Calculated properties

Zn2SiO5 in Imm2 by r²SCAN (remark: signs depend on the cell's orientation) -> linear electro-optic coefficient r13 0.61 pm/V, linear electro-optic coefficient r42 -0.34 pm/V, linear electro-optic coefficient r33 0.29 pm/V, linear electro-optic coefficient r51 -0.23 pm/V, linear electro-optic coefficient r23 0.12 pm/V
ZrTi2Ni2Pd2As4 in Pm, electrons by HSE06 + spin-orbit coupling -> S at carrier concentration 1e+18 cm⁻³ and T = 900 K 1 μV/K, S at carrier concentration 1e+19 cm⁻³ and T = 900 K 0 μV/K, S at carrier concentration 1e+20 cm⁻³ and T = 900 K -7 μV/K, S at carrier concentration 1e+21 cm⁻³ and T = 900 K -49 μV/K